Co4Cu (P-6m2), Ag substituting for Cu, 12.5% Ag / r²SCAN / electronic DOS in a window of about ±0.4 eV centered on the Fermi energy: 0.781 states/eV per atom / spin polarization near E$_{F}$: -66.67 % / net μ$_{spin}$ per cell: 56.27 Bohr magnetons / largest single-site spin moment (m$_{max}$): 1.888 Bohr magnetons
PbGe$_{2}$F$_{6}$ (C2/m) / HSE06 / calculated direct band gap: 4.629 eV / hole effective mass (harmonic mean over directions): 1.327 m₀